Simulation summary

Compound, Case, Functional, Remark, Transition-state energy relative to the separated reactants [eV]
non-crystalline SiO2 with 4.1 surface OH groups per square nanometer, "reaction [C4H10O3P]* + Ru(PhEt)(Et-chd) → [C4H10O3P]Ru(PhEt)* + Et-chd (Ru(PhEt)(Et-chd) = (1-ethyl-1,4-cyclohexadiene)(ethylbenzene)ruthenium) at a full inhibitor layer of butylphosphonic acid (bound by BuPO3H2 + OH* → PC4H10O3* + H2O; 3.4 per nm²), less one molecule per cell,, 1.45 nm² cell", HSE06-D3(BJ)//r²SCAN+rVV10, "not checked against measurements; from a constrained structure, not a true saddle; one patch of a glass that a learned potential made; the constraint may raise the top; the products lie above the transition state; the slab has a lower form", 1.48